Calculations on a phosphorus substitutional on tellurium (P$_{\mathrm{Te}}$) (site 2 of 5) in TiPt$_4$Se$_5$Te$_5$ (P3m1, No. 156) (20% P-doped) with MVS yield a DOS within ~0.4 eV of E$_F$ of 0.302 states/eV per atom, a total spin magnetic moment of the cell of 0.085 Bohr magnetons and a largest on-site spin moment of 0.124 Bohr magnetons. With HSE06 hybrid DFT, we obtain for a manganese substitutional on niobium (Mn$_{\mathrm{Nb}}$) in cubic perovskite BaNbO$_3$ (25% Mn-doped) a DOS within ~0.4 eV of E$_F$ of 0.158 states/eV per atom, a spin polarization ratio near the Fermi energy of -82.73 %, a total spin magnetic moment of the cell of 4 Bohr magnetons and a largest on-site spin moment of 4.387 Bohr magnetons.